DFT results

DFT (r2SCAN) run on tetragonal GdHg2Sn (space group P4/mmm) finished: magnetic moment = 0.00 μB/atom
hybrid DFT (HSE06) run on Sr2ScSbO6 (space group P21/c) finished: calculated smallest valence-to-conduction band separation at the same k-point = 5.71 eV
hybrid DFT (HSE06) run on orthorhombic GeS2Tl (space group Pnma) finished: calculated smallest valence-to-conduction band separation at the same k-point = 2.35 eV
DFT (r2SCAN) run on tetragonal Ag8Ba16O32PrSc7 (space group I4/mmm), (100) surface finished: surface energy γ = 0.89 J m-2